{"compound": "n = 3 Ruddlesden–Popper Sr4Ti3O10", "system": "interstitial nickel atom", "method": "r2SCAN, against HSE06's band edges", "deepest defect energy level (above the VBM or below the CBM, whichever is closer) [eV]": 1.07}
{"compound": "orthorhombic Sb3AsS6", "space_group": "Pmc21, No. 26", "system": "germanium substitutional on arsenic", "method": "r2SCAN+rVV10, against HSE06's band edges", "deepest defect energy level (above the VBM or below the CBM, whichever is closer) [eV]": 0.67, "donor CTL below the CB minimum [eV]": 0.77, "defect acceptor level above the valence band edge [eV]": 0.67, "classical carrier capture barrier ΔEb [eV]": 0.01, "photon energy at the acceptor emission maximum [eV]": 0.16}
{"compound": "orthorhombic scandium molybdate", "system": "interstitial aluminum atom", "method": "r2SCAN, against HSE06's band edges", "deepest defect energy level (above the VBM or below the CBM, whichever is closer) [eV]": 2.13}
{"compound": "monoclinic Lu2Mo4O15", "space_group": "P21/c, No. 14", "system": "interstitial silicon atom", "method": "r2SCAN, against HSE06's band edges", "deepest defect energy level (above the VBM or below the CBM, whichever is closer) [eV]": 2.28}
{"compound": "β-CdP2", "space_group": "P43212", "system": "Ag on Cd's site", "method": "r2SCAN, against HSE06's band edges", "deepest defect energy level (above the VBM or below the CBM, whichever is closer) [eV]": 0.47, "dopant acceptor ionisation energy from the valence-band edge [eV]": 0.47}
{"compound": "monoclinic arsenic trioxide", "space_group": "P21, No. 4", "system": "interstitial hydrogen atom", "method": "r2SCAN+rVV10, against HSE06's band edges", "deepest defect energy level (above the VBM or below the CBM, whichever is closer) [eV]": 1.92, "donor CTL below the CB minimum [eV]": 1.92, "defect acceptor level above the valence band edge [eV]": 2.48, "E_f(H_i⁺, EF = E_VBM) [eV]": -0.67}
{"compound": "Cu2MoO4", "space_group": "Fddd", "system": "N on O's site", "method": "r2SCAN, against HSE06's band edges", "deepest defect energy level (above the VBM or below the CBM, whichever is closer) [eV]": 0.93, "dopant acceptor ionisation energy from the valence-band edge [eV]": 0.93}
{"compound": "trigonal Bi4GeSe7", "space_group": "P-3m1, No. 164", "system": "interstitial hydrogen atom", "method": "r2SCAN+rVV10, against HSE06's band edges", "deepest defect energy level (above the VBM or below the CBM, whichever is closer) [eV]": 0.00, "donor CTL below the CB minimum [eV]": 0.00, "defect acceptor level above the valence band edge [eV]": 0.85, "E_f(H_i⁺, EF = E_VBM) [eV]": 0.79}
{"compound": "Ba4Ti3O10", "space_group": "Fmm2", "system": "interstitial Cu", "method": "r2SCAN, against HSE06's band edges", "deepest defect energy level (above the VBM or below the CBM, whichever is closer) [eV]": 1.72}